DFT results

When a shorted capacitor of wurtzite ZnO (0001) between O-ended RuO2(101) electrodes (8 cation planes thick, rutile RuO2 strained to fit the film, abrupt single-domain model) is calculated with r2SCAN+rVV10 (remark: not checked against measurements; carriers spilled into the film in r2SCAN+rVV10, so barriers and fields reflect a pinned band edge, not the interface), the out-of-plane polarization Pz of the film's central structure, evaluated at zero field with the nonpolar layered hexagonal phase as the reference is 80.7 μC/cm2 and the electric displacement D at the film center is 77.6 μC/cm2.

We ran r2SCAN+rVV10 on a shorted capacitor of wurtzite Al0.67Sc0.33N (0001) between Al(111) electrodes (8 cation planes thick, ordered alloy with zigzag chains of the rarer cation, fcc Al strained to fit the film, abrupt single-domain model, with 2/3 N added for each outermost cation at its top interface, polarized toward the top interface) (remark: not checked against measurements; an electrode reconstructed) and found that its out-of-plane polarization Pz of the film's central structure, evaluated at zero field with the nonpolar layered hexagonal phase as the reference is 107.2 μC/cm2, its electric displacement D at the film center is 107.3 μC/cm2 and its out-of-plane strain ε33 at the film's midplane (reference: bulk at the same in-plane lattice) is 0.1 %.

We ran r2SCAN+rVV10 on the short-circuited Cu(110)/Pca2_1-Hf₀.₅Zr₀.₅O₂(001)/Cu(110) heterostructure (8 cation layers thick, ordered alloy, fcc Cu strained to match the film, abrupt interfaces, single domain, polarization relative to cubic fluorite) (remark: not checked against measurements) and found that its out-of-plane zero-field polarization of the structure at the film center, relative to cubic fluorite is 58.9 μC/cm2, its electric displacement D at the film center is 59.3 μC/cm2, its out-of-plane strain ε33 at the film's midplane (reference: bulk at the same in-plane lattice) is -0.3 % and its bulk-averaged out-of-plane polar cation–anion offset Δz_bulk is 0.29 Å.

When (001)-oriented polar orthorhombic Hf₀.₅Zr₀.₅O₂ (space group Pca2_1) between short-circuited titanium-terminated TiN(111) electrodes (8 cation planes thick, ordered alloy, rock-salt TiN strained to fit the film, abrupt single-domain model, polarization counted from cubic fluorite, with 1/2 O removed for each outermost cation at its top interface, polarized toward the top interface) is calculated with r2SCAN+rVV10 (remark: not checked against measurements; the film became distorted at an interface), the out-of-plane zero-field polarization of the structure at the film center, relative to cubic fluorite is 51.0 μC/cm2, the electric displacement D at the film center is 50.4 μC/cm2, the out-of-plane strain ε33 at the film's midplane (reference: bulk at the same in-plane lattice) is 0.1 % and the bulk-averaged out-of-plane polar cation–anion offset Δz_bulk is 0.29 Å.

We ran r2SCAN+rVV10 on a shorted MFM stack of VN(110)/o-Hf₀.₅Zr₀.₅O₂(001) (Pca21)/VN(110) (8 cation planes thick, ordered alloy, rock-salt VN strained to fit the film, single domain, polarization counted from cubic fluorite) (remark: not checked against measurements; the electrode is strained by up to 6.4%; an electrode reconstructed; an interface reacted) and found that its out-of-plane zero-field polarization of the structure at the film center, relative to cubic fluorite is 52.4 μC/cm2, its electric displacement D at the film center is 51.6 μC/cm2 and its out-of-plane strain ε33 at the film's midplane (reference: bulk at the same in-plane lattice) is -0.1 %.

We ran r2SCAN+rVV10 on a shorted capacitor of wurtzite Ga0.67Sc0.33N (0001) between Ti-ended TiN(111) electrodes (8 cation planes thick, ordered alloy with zigzag chains of the rarer cation, rock-salt TiN strained to fit the film, single domain) (remark: not checked against measurements; an interface reacted) and found that its out-of-plane polarization Pz of the film's central structure, evaluated at zero field with the nonpolar layered hexagonal phase as the reference is 113.9 μC/cm2, its electric displacement D at the film center is 111.6 μC/cm2 and its out-of-plane strain ε33 at the film's midplane (reference: bulk at the same in-plane lattice) is 0.4 %.

When the short-circuited Ru(0001)/Pca2_1-Hf₀.₅Zr₀.₅O₂(111)/Ru(0001) heterostructure (6-cation-layer ordered-alloy film, hcp Ru coherently strained to it, single domain, abrupt interfaces, cubic fluorite as the polarization reference, 1/2 O added at the top contact per cation of the outermost layer, polarized downward) is calculated with r2SCAN+rVV10 (remark: not checked against measurements), the out-of-plane zero-field polarization of the structure at the film center, relative to cubic fluorite is 28.8 μC/cm2, the electric displacement D at the film center is 27.9 μC/cm2, the out-of-plane strain ε33 at the film's midplane (reference: bulk at the same in-plane lattice) is 0.0 % and the bulk-averaged out-of-plane polar cation–anion offset Δz_bulk is 0.17 Å.

We ran r2SCAN+rVV10 on a w-Al₀.₆₇Sc₀.₃₃N(0001) capacitor (Mo(110) electrodes, shorted, V = 0) (10 cation monolayers, alloy ordered with zigzag chains of the minor cation, misfit taken up by straining the bcc Mo, atomically abrupt interfaces, no domain walls) (remark: not checked against measurements) and found that its out-of-plane polarization Pz of the film's central structure, evaluated at zero field with the nonpolar layered hexagonal phase as the reference is 108.4 μC/cm2, its electric displacement D at the film center is 109.3 μC/cm2, its out-of-plane strain ε33 at the film's midplane (reference: bulk at the same in-plane lattice) is 0.2 % and its bulk-averaged out-of-plane polar cation–anion offset Δz_bulk is 0.50 Å.

When a shorted capacitor of tetragonal (P4mm) BaTiO3 (001) between RuO2-ended SrRuO3(001) electrodes (13 cation planes thick, ending in BaO, cubic perovskite SrRuO3 strained to fit the film, abrupt single-domain model) is calculated with r2SCAN+rVV10 (remark: not checked against measurements), the OOP polarization at E = 0 for the atomic configuration at the center of the film is 14.7 μC/cm2, the out-of-plane strain ε33 at the film's midplane (reference: bulk at the same in-plane lattice) is -1.3 % and the bulk-averaged out-of-plane polar cation–anion offset Δz_bulk is 0.14 Å.

We ran r2SCAN+rVV10 on a w-AlN(0001) parallel-plate capacitor (CoAl(110) plates, shorted, V = 0) (thickness = 8 cation planes, misfit strain applied to the CsCl-type CoAl electrodes, abrupt interfaces and a single domain assumed) (remark: not checked against measurements) and found that its out-of-plane polarization Pz of the film's central structure, evaluated at zero field with the nonpolar layered hexagonal phase as the reference is 136.6 μC/cm2, its electric displacement D at the film center is 137.9 μC/cm2, its out-of-plane strain ε33 at the film's midplane (reference: bulk at the same in-plane lattice) is 0.2 % and its bulk-averaged out-of-plane polar cation–anion offset Δz_bulk is 0.59 Å.

When a shorted capacitor of tetragonal (P4mm) PbTiO3 (001) between IrO2-ended SrIrO3(001) electrodes (17 cation planes thick, ending in PbO, cubic perovskite SrIrO3 strained to fit the film, abrupt single-domain model) is calculated with r2SCAN+rVV10 (remark: not checked against measurements; a band edge is near the Fermi level in r2SCAN+rVV10, so carriers may spill into the film), the OOP polarization at E = 0 for the atomic configuration at the center of the film is 75.7 μC/cm2 and the electric displacement D at the film center is 73.7 μC/cm2.

When a shorted capacitor of wurtzite AlN (0001) between C-ended TiC(111) electrodes (8 cation planes thick, rock-salt TiC strained to fit the film, abrupt single-domain model) is calculated with r2SCAN+rVV10 (remark: not checked against measurements), the out-of-plane polarization Pz of the film's central structure, evaluated at zero field with the nonpolar layered hexagonal phase as the reference is 141.6 μC/cm2, the electric displacement D at the film center is 148.0 μC/cm2, the out-of-plane strain ε33 at the film's midplane (reference: bulk at the same in-plane lattice) is 0.5 % and the bulk-averaged out-of-plane polar cation–anion offset Δz_bulk is 0.59 Å.

We ran r2SCAN+rVV10 on a wurtzite-type Ga₀.₆₇Sc₀.₃₃N(0001) capacitor with N-terminated NbN(111) electrodes at zero bias (8 cation layers, ordered alloy whose minority cations form zigzag chains, rocksalt NbN pseudomorphic to the film, single ferroelectric domain, abrupt junctions) (remark: not checked against measurements; the electrode is strained by up to 6.2%; an electrode reconstructed) and found that its out-of-plane polarization Pz of the film's central structure, evaluated at zero field with the nonpolar layered hexagonal phase as the reference is 113.9 μC/cm2, its electric displacement D at the film center is 112.2 μC/cm2 and its out-of-plane strain ε33 at the film's midplane (reference: bulk at the same in-plane lattice) is 0.2 %.

We ran r2SCAN+rVV10 on a shorted capacitor of tetragonal (P4mm) BaTiO3 (001) between Pd(001) electrodes (16 cation planes thick, ending in TiO2 below and BaO above, fcc Pd strained to fit the film, abrupt single-domain model, polarized toward the top interface) (remark: not checked against measurements) and found that its OOP polarization at E = 0 for the atomic configuration at the center of the film is 35.6 μC/cm2, its electric displacement D at the film center is 35.8 μC/cm2, its out-of-plane strain ε33 at the film's midplane (reference: bulk at the same in-plane lattice) is 0.2 % and its bulk-averaged out-of-plane polar cation–anion offset Δz_bulk is 0.14 Å.

When the short-circuited Pt/PbTiO₃/Pt heterostructure (tetragonal P4mm film, all layers (001)-oriented) (17 cation planes thick, ending in PbO, fcc Pt strained to fit the film, single domain, with Ba in place of all the outermost cations at its top interface, polarized away from the top interface) is calculated with r2SCAN+rVV10 (remark: not checked against measurements; an interface reacted), the OOP polarization at E = 0 for the atomic configuration at the center of the film is 85.2 μC/cm2, the electric displacement D at the film center is 84.1 μC/cm2 and the out-of-plane strain ε33 at the film's midplane (reference: bulk at the same in-plane lattice) is -0.7 %.

When a shorted capacitor of wurtzite AlN (0001) between Si-ended CoSi2(111) electrodes (8 cation planes thick, fluorite-type CoSi2 strained to fit the film, abrupt single-domain model) is calculated with r2SCAN+rVV10 (remark: not checked against measurements; an electrode reconstructed), the out-of-plane polarization Pz of the film's central structure, evaluated at zero field with the nonpolar layered hexagonal phase as the reference is 136.4 μC/cm2, the electric displacement D at the film center is 137.6 μC/cm2 and the out-of-plane strain ε33 at the film's midplane (reference: bulk at the same in-plane lattice) is 0.1 %.

We ran r2SCAN+rVV10 on a shorted capacitor of polar (Pca21) Hf0.5Zr0.5O2 (111) between Ir(111) electrodes (4 cation planes thick, ordered alloy, fcc Ir strained to fit the film, abrupt single-domain model, polarization counted from cubic fluorite) (remark: not checked against measurements; rough, as the film has no bulk-like middle) and found that its out-of-plane zero-field polarization of the structure at the film center, relative to cubic fluorite is 34.6 μC/cm2 and its out-of-plane strain ε33 at the film's midplane (reference: bulk at the same in-plane lattice) is 0.2 %.

We ran r2SCAN+rVV10 on a tetragonal P4mm BaTiO₃(001) slab between two Rh-terminated RhAl(001) contacts held at the same potential (16 cation planes thick, ending in TiO2 below and BaO above, CsCl-type RhAl strained to fit the film, abrupt single-domain model, polarized toward the top interface) (remark: not checked against measurements; the electrode is strained by up to 5.7%) and found that its OOP polarization at E = 0 for the atomic configuration at the center of the film is 35.4 μC/cm2, its electric displacement D at the film center is 35.6 μC/cm2 and its out-of-plane strain ε33 at the film's midplane (reference: bulk at the same in-plane lattice) is 0.1 %.

We ran r2SCAN+rVV10 on an MFM capacitor at 0 V (ferroelectric: Pca21 ZrO₂ (111), both electrodes: Rh (111)) (monodomain ferroelectric 6 cation layers thick, fcc Rh strained to be commensurate with it, sharp interfaces, zero of polarization at cubic fluorite) (remark: not checked against measurements) and found that its out-of-plane zero-field polarization of the structure at the film center, relative to cubic fluorite is 33.9 μC/cm2, its electric displacement D at the film center is 34.3 μC/cm2, its out-of-plane strain ε33 at the film's midplane (reference: bulk at the same in-plane lattice) is 0.0 % and its bulk-averaged out-of-plane polar cation–anion offset Δz_bulk is 0.17 Å.

When (001)-oriented polar orthorhombic HfO₂ (space group Pca2_1) between short-circuited tantalum-terminated TaN(111) electrodes (8-cation-layer film, NaCl-type TaN coherently strained to it, single domain, atomically abrupt interfaces, cubic fluorite as the polarization reference) is calculated with r2SCAN+rVV10 (remark: not checked against measurements; an electrode reconstructed), the out-of-plane zero-field polarization of the structure at the film center, relative to cubic fluorite is 60.8 μC/cm2, the electric displacement D at the film center is 62.5 μC/cm2 and the out-of-plane strain ε33 at the film's midplane (reference: bulk at the same in-plane lattice) is -0.3 %.

When a wurtzite-type GaN(0001) capacitor with C-terminated TiC(111) electrodes at zero bias (single-domain film of 8 cation layers, rocksalt TiC strained to the film lattice) is calculated with r2SCAN+rVV10 (remark: not checked against measurements; an interface reacted; a band edge is near the Fermi level in r2SCAN+rVV10, so carriers may spill into the film), the out-of-plane polarization Pz of the film's central structure, evaluated at zero field with the nonpolar layered hexagonal phase as the reference is 137.7 μC/cm2 and the electric displacement D at the film center is 142.5 μC/cm2.

We ran r2SCAN+rVV10 on a wurtzite-type Zn₀.₆₇Mg₀.₃₃O(0001) capacitor with Nb-terminated NbN(111) electrodes at zero bias (monodomain film with 8 cation planes, chemically ordered with the minority cation in zigzag chains, lattice mismatch taken up by straining the rocksalt NbN) (remark: not checked against measurements; an interface reacted; carriers spilled into the film in r2SCAN+rVV10, so barriers and fields reflect a pinned band edge, not the interface) and found that its out-of-plane polarization Pz of the film's central structure, evaluated at zero field with the nonpolar layered hexagonal phase as the reference is 79.9 μC/cm2 and its electric displacement D at the film center is 78.4 μC/cm2.

When a shorted capacitor of polar (Pca21) Hf0.5Zr0.5O2 (001) between Mo(110) electrodes (8 cation planes thick, ordered alloy, bcc Mo strained to fit the film, abrupt single-domain model, polarization counted from cubic fluorite, with 1/2 N added for each outermost cation at its top interface, polarized away from the top interface) is calculated with r2SCAN+rVV10 (remark: not checked against measurements), the out-of-plane zero-field polarization of the structure at the film center, relative to cubic fluorite is 55.3 μC/cm2, the electric displacement D at the film center is 55.3 μC/cm2, the out-of-plane strain ε33 at the film's midplane (reference: bulk at the same in-plane lattice) is -0.1 % and the bulk-averaged out-of-plane polar cation–anion offset Δz_bulk is 0.29 Å.

We ran r2SCAN+rVV10 on the short-circuited Al/BaTiO₃/Al heterostructure (tetragonal P4mm film, all layers (001)-oriented) (16 cation planes thick, ending in TiO2 below and BaO above, fcc Al strained to fit the film, abrupt single-domain model, polarized away from the top interface) (remark: not checked against measurements; an electrode reconstructed; carriers spilled into the film in r2SCAN+rVV10, so barriers and fields reflect a pinned band edge, not the interface) and found that its OOP polarization at E = 0 for the atomic configuration at the center of the film is 28.7 μC/cm2 and its electric displacement D at the film center is 29.1 μC/cm2.

When an MFM capacitor at 0 V (ferroelectric: Pca21 ZrO₂ (111), both electrodes: W (111)) (abrupt single-domain model, 6 cation planes across the film, bcc W lattice-matched to the film by strain, cubic fluorite as the polarization reference) is calculated with r2SCAN+rVV10 (remark: not checked against measurements; the electrode is strained by up to 7.2%), the out-of-plane zero-field polarization of the structure at the film center, relative to cubic fluorite is 34.8 μC/cm2, the electric displacement D at the film center is 35.4 μC/cm2 and the out-of-plane strain ε33 at the film's midplane (reference: bulk at the same in-plane lattice) is -0.2 %.

We ran r2SCAN+rVV10 on a short-circuited SrVO₃/PbTiO₃/SrVO₃ (001) capacitor with a tetragonal P4mm film and SrO-terminated electrodes (17 cation-containing layers, TiO₂ facing the electrodes, cubic SrVO₃ perovskite strained into registry with the film, atomically abrupt, monodomain) (remark: not checked against measurements; carriers spilled into the film in r2SCAN+rVV10, so barriers and fields reflect a pinned band edge, not the interface) and found that its OOP polarization at E = 0 for the atomic configuration at the center of the film is 65.7 μC/cm2.

We ran r2SCAN+rVV10 on a shorted capacitor of polar (Pca21) ZrO2 (001) between Zr(0001) electrodes (8 cation planes thick, hcp Zr strained to fit the film, abrupt single-domain model, polarization counted from cubic fluorite) (remark: not checked against measurements; the electrode is strained by up to 6.2%; an electrode reconstructed) and found that its out-of-plane zero-field polarization of the structure at the film center, relative to cubic fluorite is 53.7 μC/cm2, its electric displacement D at the film center is 54.2 μC/cm2 and its out-of-plane strain ε33 at the film's midplane (reference: bulk at the same in-plane lattice) is 0.2 %.

We ran r2SCAN+rVV10 on a short-circuited SrRuO₃/KNbO₃/SrRuO₃ (001) capacitor with a tetragonal P4mm film and RuO₂-terminated electrodes (17 cation-containing layers, KO facing the electrodes, cubic SrRuO₃ perovskite strained into registry with the film, atomically abrupt, monodomain) (remark: not checked against measurements) and found that its OOP polarization at E = 0 for the atomic configuration at the center of the film is 26.5 μC/cm2, its out-of-plane strain ε33 at the film's midplane (reference: bulk at the same in-plane lattice) is -0.9 % and its bulk-averaged out-of-plane polar cation–anion offset Δz_bulk is 0.14 Å.

We ran r2SCAN+rVV10 on a wurtzite-type AlN(0001) capacitor with Al-terminated NiAl(001) electrodes at zero bias (thickness = 8 cation planes, misfit strain applied to the CsCl-type NiAl electrodes, abrupt interfaces and a single domain assumed) (remark: not checked against measurements; the electrode is strained by up to 6.0%) and found that its out-of-plane polarization Pz of the film's central structure, evaluated at zero field with the nonpolar layered hexagonal phase as the reference is 137.6 μC/cm2, its electric displacement D at the film center is 139.9 μC/cm2 and its out-of-plane strain ε33 at the film's midplane (reference: bulk at the same in-plane lattice) is 0.2 %.

When a shorted TiC/KNbO₃/TiC ferroelectric capacitor (tetragonal P4mm film, all layers (001)-oriented) (16 cation planes thick, ending in NbO2 below and KO above, rock-salt TiC strained to fit the film, abrupt single-domain model, polarized away from the top interface) is calculated with r2SCAN+rVV10 (remark: not checked against measurements; the electrode is strained by up to 8.1%; carriers spilled into the film in r2SCAN+rVV10, so barriers and fields reflect a pinned band edge, not the interface), the OOP polarization at E = 0 for the atomic configuration at the center of the film is 16.6 μC/cm2.

When a w-Al₀.₇₅Sc₀.₂₅N(0001) capacitor (Cr(111) electrodes, shorted, V = 0) (8 cation monolayers, alloy ordered with zigzag chains of the minor cation, misfit taken up by straining the bcc Cr, atomically abrupt interfaces, no domain walls) is calculated with r2SCAN+rVV10 (remark: not checked against measurements; the electrode is strained by up to 7.1%; an electrode reconstructed), the out-of-plane polarization Pz of the film's central structure, evaluated at zero field with the nonpolar layered hexagonal phase as the reference is 116.3 μC/cm2 and the out-of-plane strain ε33 at the film's midplane (reference: bulk at the same in-plane lattice) is -0.2 %.

We ran r2SCAN+rVV10 on a w-Al₀.₆₇Sc₀.₃₃N(0001) capacitor (Rh(111) electrodes, shorted, V = 0) (8 cation layers thick, ordered alloy with minority cations in zigzag chains, fcc Rh strained to match the film, abrupt interfaces, single domain) (remark: not checked against measurements) and found that its out-of-plane polarization Pz of the film's central structure, evaluated at zero field with the nonpolar layered hexagonal phase as the reference is 106.8 μC/cm2, its electric displacement D at the film center is 107.0 μC/cm2, its out-of-plane strain ε33 at the film's midplane (reference: bulk at the same in-plane lattice) is 0.1 % and its bulk-averaged out-of-plane polar cation–anion offset Δz_bulk is 0.50 Å.